We ran HSE on the ThRuSi3(100) surface [I4mm] (4.2 Å thick film) and found that its work function Φ is 4.2 eV.
When a (001) slab of Au6Ag5In (~12 Å thick ({110} of the parent tetragonal lattice), outermost Au replaced by Pd) is calculated with r²SCAN, the D(E) averaged from about 0.2 eV below to about 0.2 eV above EF is 0.292 states/eV per atom.